Q: What does HSE06 on r2SCAN+rVV10 geometries give for an unsupported (112) thin film of I41/amd anatase TiO₂ with a thickness of 6 metal-atom layers (with 3 H2O taken up on each face per 29 Å² cell) (remark: not checked against measurements; these methods wrongly put other TiO2 phases below rutile)?
A: The energy above the bulk rutile polymorph (P42/mnm) plus free H₂O at 0 K is -232.1 meV per cation and the bulk energy of the corresponding polymorph with respect to rutile (P42/mnm) is -91.7 meV per cation.

Q: What does r2SCAN on r2SCAN+rVV10 geometries give for a free-standing (101) film of 6 cation layers cut from rutile (P42/mnm) GeO2 (2×1 cell, with 2 H2O taken up on each face per 46 Å² cell) (remark: not checked against measurements)?
A: The energy above the bulk rutile polymorph (P42/mnm) plus free H₂O at 0 K is 137.5 meV per cation.